Simulation summary

formula  space group  theory  result
SrPt3Ge  Cmcm  r2SCAN meta-GGA  C11 138 GPa; C12 136 GPa; C13 116 GPa; C22 204 GPa; C23 103 GPa; C33 183 GPa
ZnN2H6Cl2  Ima2  r2SCAN+rVV10  electron effective mass along c 0.41 m₀; electron effective mass along the b axis 0.41 m₀; electron effective mass along a 0.42 m₀